Calculated properties

Calculations on K2Li2HfTe4 (C2/m) with HSE06 (remark: doubtful) yield an electron effective mass of 0.37 electron masses.
With HSE06, we obtain for InAl3STe5 (Cm, no. 8) an electron effective mass of 0.31 electron masses.
Calculations on ruthenocene (C10H10Ru) (+1.5% shear deformation between [100] and [001]) with rVV10 yield an electron effective mass of 1.30 electron masses.
With HSE06, we obtain for silver gallium telluride (AgGaTe2) (I-42d, no. 122) ((001) biaxial strain, ε = +1%) an electron effective mass of 0.10 electron masses.